Formula & Symmetry & Case & Functional & Remark & Result \\
\hline
Ag$_2$MnSbSe$_4$ & Pmn2$_1$ & - & HSE06 & doubtful: the cells may be in different spin or electronic states, so their differences needn't come from the stated change & largest single-site spin moment (m$_{max}$) 4.247 Bohr magnetons \\
Y$_3$Au$_2$Al & P4/mmm & neutral Al vacancy, 24-atom cell, μ$_i$ = μ$_i$(pure element) & WC & doubtful: it includes the strain energy of another functional's geometry & formation enthalpy 1.65 eV \\
Zr$_2$C & C2/m & Cl-for-C substitution, substitution level 1/12 & PBEsol & - & substitution energy E$_{sub}$ 0.60 eV \\
Ag$_6$AsPSe$_8$ & Pm & - & r2SCAN & - & bulk elastic modulus 40 GPa \\
Sr$_2$Ca$_2$In$_2$N(110) surface & I4$_1$/amd & 7.3-Å-thick slab & HSE06 & doubtful: it includes the strain energy of another functional's geometry & surface energy γ 0.74 J/m2 \\
ordered Rb$_{0.5}$K$_{1.5}$NaBi & P3m1 & neutral K vacancy (next to 4 Bi, 1 K, 3 Na and 3 Rb), 32-atom cell, μ$_i$ = μ$_i$(pure element) & LDA & doubtful: it includes the strain energy of another functional's geometry & formation enthalpy 1.42 eV \\
Rb$_2$TcCl$_2$Br$_4$ & I4/mmm & - & optB86b-vdW & - & DOS within ~0.2 eV of E$_F$ 1.366 states/eV per atom \\
La$_2$BiO$_2$ & I4/mmm & vanadium-for-La substitution, substitution level 1/10 & mBEEF & - & DOS within ~0.4 eV of E$_F$ 0.202 states/eV per atom; spin polarization around the Fermi energy 19.01 %; cell spin magnetic moment 2.06 Bohr magnetons; largest single-site spin moment (m$_{max}$) 1.922 Bohr magnetons \\